compound & space group & functional & result \\
\hline
Ba$_{2}$GeRh$_{3}$ & R-3m, No. 166 & r²SCAN & energy above hull (E$_{hull}$) 63 meV atom⁻¹ \\
SmTl & P4/mmm, No. 123 & r²SCAN & energy above hull (E$_{hull}$) 0.0 meV atom⁻¹; SOC-corrected formation energy -0.537 eV/atom \\
Mn$_{3}$MoTi$_{2}$ & P4/mmm, No. 123 & r²SCAN & energy above hull (E$_{hull}$) 93 meV atom⁻¹ \\
BiIn$_{7}$Sn$_{4}$ & C2/m, No. 12 & r²SCAN & energy above hull (E$_{hull}$) 63 meV atom⁻¹ \\